DFT results

formula, space group, system, observed, functional, remark, result
Ba₃O₆W, Fm3̄m, -, -, HSE06, -, calculated VBM–CBM gap 4.12 eV
Ca₁₂O₃₂OsV₇, P1, -, -, HSE06, -, calculated VBM–CBM gap 2.29 eV
ordered Mg₀.₇₅Zn₀.₂₅S, I4̄2m, -, -, "r²SCAN, averaged at 300 K, over all directions", -, average hole effective mass 1.38 m₀
ordered Ge₀.₅Si₀.₅O₂ (010), Cmmm, -, -, r²SCAN, -, surface energy per unit area 1.28 J/m²
AlCuS₄Zn₂, I4̄2m, -, -, "the study of doping limits (r²SCAN, against HSE06's band edges)", -, CBM energy minus n-type Fermi-level pinning energy 1.13 eV; p-type pinning level E_pin − E_VBM 0.42 eV
OSn₃Zr₅ (112̄2), P6₃/mcm, -, -, the study of adsorption in HSE06+D4 (starting from r²SCAN's structures), -, HSE06-D4 Ead of H -1.34 eV
MnP-type NiSi, -, -, "formation enthalpy = -20.6 kcal/mol, or -0.447 eV/atom (298 K)", revTPSS, -, formation enthalpy -0.58 eV per atom
olivine-type Cd₂GeO₄, -, -, band gap = 3.15 eV (indirect), HSE06, -, calculated direct band gap 2.81 eV; calculated band gap in the presence of spin-orbit coupling 2.81 eV
Pd₄Sr₂Zn₅, Fmmm, -, -, r²SCAN, -, elastic shear modulus 32 GPa; modulus of elasticity 85 GPa
CGd₂O₅, Cmcm, -, -, r²SCAN, -, V/N 12.7 Å^3/atom
MgHf3N4, I4/mmm, -, -, r²SCAN+rVV10, -, elastic shear modulus 192 GPa; modulus of elasticity 463 GPa
InS₃Sm, Pmc2₁, -, -, HSE06, 4f levels left out, calculated VBM–CBM gap 2.22 eV
Ce₂Co₃Ru (0001), R3̄m, slab: large, -, "learned potential, on a structure that it relaxed and DFT didn't", -, "ML-potential ΔE_ads(H₂O) on the ML-relaxed, not DFT-relaxed, structure -0.93 eV; ML-potential ΔE_ads(NH₃) on the ML-relaxed, not DFT-relaxed, structure -0.83 eV; E_ads(H₂O) − E_ads(NH₃) (MLIP energies, MLIP-relaxed geometry, no DFT relaxation) -0.103 eV"
Mn₃Pd₇ (110), C2/m, -, -, r²SCAN, -, WF 4.62 eV
β-N₄Si₃, -, -, N4Si3 (hexagonal): cohesive energy = 5.93 eV per atom (atomization energy from thermochemical data at 298 K), AFQMC on cohesion (with the RPA's size correction), -, E_coh (AFQMC) 6.09 eV per atom; fraction of the cohesive energy due to electron correlation 36 %
InSTe, P2₁/c, -, -, r²SCAN+rVV10, -, formation enthalpy -0.43 eV per atom